Calculated properties

Within LAK, a neutral Te vacancy (site 5 of 9) in a sheet of Bi5SbTe9 (30-atom cell, from the pure elements) (remark: doubtful: it includes the strain energy of another functional's geometry) is found to have an energy of formation of 1.20 eV.
Neutral Cu<sub>i</sub> in cubic tin monotelluride (32-atom cell, Te-rich) was studied in PBE, where its energy of formation equals 1.10 eV.
A neutral Zn vacancy (site 1 of 5) in ZnS in Cm (30-atom cell, S-rich) was studied in SevenNet-l3i5 (machine-learned potential), where its energy of formation equals 2.30 eV.
Within PBE, neutral Pb<sub>Te</sub> in Pb3 Se1 Te2 in No. 164 (24-atom cell, from the pure elements) is found to have an energy of formation of 2.34 eV.
A neutral H interstitial in Sb4Se3Te3 in P-1 (30-atom cell, from the pure elements) was studied in r²SCAN+D3(BJ) (remark: doubtful), where its energy of formation equals 1.00 eV.
Within PBE, a neutral Nb vacancy in Ta3NbC4 in Pm-3m (32-atom cell, from the pure elements) (remark: doubtful) is found to have an energy of formation of 4.19 eV.
Within PBE, neutral H<sub>i</sub> in yttrium orthotantalate (YTaO<sub>4</sub>) in No. 4 (24-atom cell, from the pure elements) is found to have an energy of formation of 1.65 eV.
Within PBE, neutral Mo<sub>Te</sub> (next to 3 Re) in Mo1 Re3 S4 Te4 in No. 160 (48-atom cell, from the pure elements) (remark: doubtful: it includes the strain energy of another functional's geometry) is found to have an energy of formation of 3.17 eV.
Within revTPSS, neutral V<sub>Pd</sub> (11-fold site) in As1 Pd2 in No. 157 (27-atom cell, As-rich) (remark: doubtful: it includes the strain energy of another functional's geometry) is found to have an energy of formation of 0.38 eV.
Within r²SCAN, neutral V<sub>Zn</sub> (site 2 of 2) in Mg4 O7 Zn3 in No. 12 (56-atom cell, from the pure elements) is found to have an energy of formation of 4.67 eV.
Within r²SCAN+rVV10, neutral Se<sub>Te</sub> (site 1 of 3) in Mo2 Se1 Te3 in No. 156 (24-atom cell, from the pure elements) is found to have an energy of formation of -0.65 eV.
Within rSCAN, a neutral Ga interstitial in GaAl4P5 in Imm2 (30-atom cell, from the pure elements) (remark: doubtful: it includes the strain energy of another functional's geometry) is found to have an energy of formation of 4.07 eV.
Neutral H<sub>i</sub> in β-zirconium monosilicide in No. 63 (24-atom cell, Si-rich) was studied in revPBE (remark: doubtful: it includes the strain energy of another functional's geometry), where its energy of formation equals 0.24 eV.
Neutral V<sub>P</sub> (site 2 of 2) in Br1 Cl1 Li8 P2 in No. 10 (24-atom cell, from the pure elements) was studied in MACE-MPA-0 (machine-learned potential), where its energy of formation equals 3.13 eV.
Neutral V<sub>Sn</sub> (site 3 of 3) in Ge2 Si1 Sn1 in No. 156 (36-atom cell, from the pure elements) was studied in PBEsol (remark: doubtful: it includes the strain energy of another functional's geometry), where its energy of formation equals 2.32 eV.
Neutral Se<sub>Mo</sub> (site 4 of 4) in Mo4 S3 Se5 in No. 1 (24-atom cell, from the pure elements) was studied in PBE+D3(BJ) (remark: doubtful: it relaxed to a cell whose proportions differ from the given one's by over 8%), where its energy of formation equals 5.45 eV.
Within PET-OMat-S (machine-learned potential), neutral Vac<sub>V</sub> in Co1 Ni1 Si3 V1 in No. 160 (24-atom cell, from the pure elements) is found to have an energy of formation of 1.96 eV.
Neutral H<sub>i</sub> in C1 Mo1 W1 in No. 119 (30-atom cell, from the pure elements) was studied in r²SCAN, where its energy of formation equals 0.08 eV.
Within SevenNet-l3i5 (machine-learned potential), neutral H<sub>i</sub> in Hf1 N2 Zr1 in No. 2 (32-atom cell, from the pure elements) is found to have an energy of formation of 1.17 eV.
Within MACE-MPA-0 (machine-learned potential), neutral V<sub>Mo</sub> in moly disilicide (MoSi<sub>2</sub>) in No. 69 (under +0.75% of biaxial strain in the (110) plane, 27-atom cell, Si-rich) is found to have an energy of formation of 1.65 eV.
Within PBE+D3(BJ), a neutral S vacancy in Cd3SSe2 in P-3m1 (24-atom cell, from the pure elements) (remark: doubtful: it includes the strain energy of another functional's geometry) is found to have an energy of formation of 2.53 eV.
Within PET-OMAD-S (machine-learned potential), neutral In<sub>As</sub> (next to 1 Ga and 3 In) in As2 Ga2 In1 Sb1 in No. 156 (24-atom cell, from the pure elements) is found to have an energy of formation of 1.96 eV.
Neutral As<sub>Al</sub> (next to 3 As and 1 P) in Al2 As1 In1 P2 in No. 156 (54-atom cell, from the pure elements) was studied in PBEsol (remark: doubtful), where its energy of formation equals 2.25 eV.
Within LDA, neutral Hg<sub>Te</sub> (site 2 of 2) in Hg3 Se1 Te2 in No. 156 (24-atom cell, from the pure elements) (remark: doubtful: it includes the strain energy of another functional's geometry) is found to have an energy of formation of 1.45 eV.
Neutral Si<sub>C</sub> in C1 Ge1 Si2 in No. 156 (under +2% of biaxial strain in the (0001) plane (on the ordered crystal's own axes), 36-atom cell, from the pure elements) was studied in PET-MAD-S 1.6 (machine-learned potential), where its energy of formation equals -1.21 eV.
Neutral V<sub>Ir</sub> in Co3 Ir1 Si4 in No. 146 (32-atom cell, from the pure elements) was studied in MACE-MPA-0+D3(BJ) (machine-learned potential), where its energy of formation equals 2.01 eV.
Within PET-OMAD-S+D3(BJ) (machine-learned potential), neutral V<sub>Sb</sub> (site 3 of 4) in Sb4 Se1 Te5 in No. 1 (30-atom cell, from the pure elements) is found to have an energy of formation of 1.11 eV.
Within SevenNet-0 (machine-learned potential), neutral W<sub>Zr</sub> (site 2 of 3) in C5 Ti1 W1 Zr3 in No. 160 (30-atom cell, from the pure elements) is found to have an energy of formation of 1.56 eV.
Neutral V<sub>Se</sub> in Mo1 S1 Se1 in No. 164 (24-atom cell, from the pure elements) was studied in PBE+D3(BJ), where its energy of formation equals 2.83 eV.
A neutral W vacancy (6-fold site) in HfNbW2C3 in R3m (28-atom cell, from the pure elements) was studied in PBE, where its energy of formation equals 2.79 eV.
Within LDA, a neutral Ca-on-Hf antisite in CaMgHf2P4 in P4/mmm (64-atom cell, from the pure elements) (remark: doubtful: it includes the strain energy of another functional's geometry) is found to have an energy of formation of 0.43 eV.
Neutral N<sub>i</sub> in bcc niobium metal (32-atom cell, from the pure elements) was studied in PBE, where its energy of formation equals -2.54 eV.